Within DFT (r2SCAN), Cu2PdSn [R3m] (at 2.5 GPa) is found to have a calculated band gap E_g of 0.0 eV.